HfSnF$_8$ (Cmmm, No. 65) was studied in HSE06, where its calculated least direct gap equals 6.61 eV. zirconium difluoride (ZrF$_2$) (P6$_3$/mmc, No. 194) was studied in HSE06, where its calculated least direct gap equals 2.99 eV and its calculated band gap with spin-orbit coupling equals 2.36 eV. LaMg$_2$GaO$_5$ (P$\bar{1}$, No. 2) was studied in r2SCAN, where its calculated least direct gap equals 3.46 eV. Within HSE06+D3, CuCdAlTe$_3$ (Cm, No. 8) is found to have a calculated least direct gap of 1.65 eV, a calculated band gap with spin-orbit coupling of 1.49 eV, a density of 5.69 g/cm³ and an energy above competing phases of 18 meV/atom.